Calculated properties

compound  case  measured  functional  vacuum work function [eV]
(11-20) hexagonal close-packed tin surface  10.1 Å thick film  Sn (I41/amd): work function 4.3 eV (clean surface)  DFT-HSE06  4.01